Calculated properties

monoclinic V3Ru2Ir in C2/m, No. 12 / DFT-HSE06 / calculated electronic band gap: 0.0 eV
orthorhombic YAgSSe in Cmm2, No. 35, +1.5% axial strain in the [010] direction / DFT-HSE06 / calculated electronic band gap: 1.8 eV
trigonal Sc3VP4 in P3m1, No. 156 / HISS / calculated electronic band gap: 0.0 eV
chalcopyrite-type CuPN2, -1.2% axial strain in the [001] direction / HISS / calculated electronic band gap: 4.0 eV
cubic LiCaIrH6 in F-43m, No. 216 / DSH (remark: doubtful: the k-points may have missed a band edge, or a crossing of bands) / calculated electronic band gap: 6.0 eV
monoclinic CaTlInBr4 in Cm, No. 8 / DFT-HSE06 / calculated electronic band gap: 3.8 eV
tetragonal LaYV2O8 in I-4, No. 82, biaxially strained by -1% in the (100) plane / AM05 / calculated electronic band gap: 2.8 eV
MoRh6Al in P4/mmm / DFT-r2SCAN / calculated electronic band gap: 0.0 eV
tetragonal Y3Au2Ga in P4/mmm, No. 123 / HSE03 / calculated electronic band gap: 0.0 eV
monoclinic LuScAu2O6 in P2/m, No. 10 / DFT-r2SCAN / calculated electronic band gap: 0.4 eV
MgZn2SeTe2 in Imm2 / r2SCAN+D3(BJ)+SOC / calculated electronic band gap: 2.0 eV
orthorhombic Y2ScInN4 in Pmmm, No. 47 / DFT-HSE06 / calculated electronic band gap: 1.8 eV